Calculated properties

When MgBeSe$_{2}$ (I$\bar{4}$2d) is calculated with HSE06 hybrid DFT, the calculated direct band gap is 3.65 eV.

We ran r2SCAN meta-GGA on ScMn4Zn4Ga4 (I4/mmm) and found that its net spin moment is 0.00 μB per atom.

When Tl$_{2}$ReF$_{6}$ (Fm$\bar{3}$m) is calculated with r²SCAN+rVV10, the net spin moment is 0.00 μB per atom.

When lithium aluminum tetrafluoride (F$\bar{4}$3m) is calculated with HSE06 hybrid DFT, the calculated band-gap energy is 9.26 eV.

When KCu$_{4}$Se$_{3}$ (P4/mmm) is calculated with r²SCAN+rVV10, the D$_{calc}$ is 5.80 g/cc, the energy relative to competing phases is 14 meV atom⁻¹, the cohesive energy (E$_{coh}$) is 3.64 eV atom⁻¹ and the electronic DOS g(E$_{F}$) is 0.36 per eV per atom.

We ran r²SCAN+rVV10 on K$_{2}$HfS$_{3}$ (Cmc2$_{1}$) and found that its D$_{calc}$ is 3.47 g/cc, its energy relative to competing phases is -104 meV atom⁻¹ and its cohesive energy (E$_{coh}$) is 4.68 eV atom⁻¹.

We ran r2SCAN meta-GGA on PrHg$_{4}$Cd$_{2}$ (I4/mmm) and found that its D$_{calc}$ is 11.76 g/cc and its electronic DOS g(E$_{F}$) is 0.457 per eV per atom.

We ran r2SCAN meta-GGA on SrRh$_{6}$Sb$_{4}$ (P$\bar{6}$m2) and found that its ΔE$_{f}$ is -0.60 eV atom⁻¹.

When Cs$_{2}$RbMnCl$_{6}$ (P2$_{1}$/c) is calculated with r²SCAN+rVV10 (remark: the magnetic order is undecided), the largest atomic magnetic moment is 3.61 Bohr magnetons, the magnetisation μ$_{0M}$ is 0.15 T and the lowest energy among non-FM spin configurations, referenced to FM is 0.0 meV per magnetic atom.

When Li$_{4}$SiSe$_{4}$ (I$\bar{4}$2m) is calculated with r2SCAN meta-GGA, the ΔE$_{f}$ is -1.12 eV atom⁻¹.

We ran an optimally tuned hybrid with spin-orbit coupling on Rb$_{3}$AuC$_{4}$ (R$\bar{3}$m) and found that its calculated band-gap energy is 5.19 eV.

When GdYSc$_{4}$Al$_{4}$ (P$\bar{4}$n2) is calculated with r2SCAN meta-GGA, the average volume per atom is 22.7 Å³/atom.

When MnSnO$_{4}$ (Cmmm) is calculated with r²SCAN+U, the D$_{calc}$ is 6.15 g/cc.

When Cr$_{6}$Ni$_{16}$Si$_{7}$ G phase is calculated with r2SCAN meta-GGA, the D$_{calc}$ is 7.16 g/cc, the energy relative to competing phases is -31 meV atom⁻¹, the cohesive energy (E$_{coh}$) is 4.84 eV atom⁻¹ and the electronic DOS g(E$_{F}$) is 0.57 per eV per atom.

We ran GGA-PBE on KLi$_{2}$MnS$_{4}$ (I$\bar{4}$2m) and found that its D$_{calc}$ is 2.19 g/cc and its cohesive energy (E$_{coh}$) is 3.42 eV atom⁻¹.

We ran HSE06 hybrid DFT on Tb3AuO6 (P-1) (remark: 4f levels left out) and found that its calculated band-gap energy is 3.63 eV.